Calculations on MgZrRuAg [P4mm] (on the lattice of MgZrRuRh) with r2SCAN yield an electrical resistivity at 300 K of 20 μΩ-cm.

Calculations on TiTe3 [P2_1/m] with LDA (remark: without LO-TO splitting) yield a maximum zone-center phonon frequency (no LO-TO splitting) of 260 1/cm.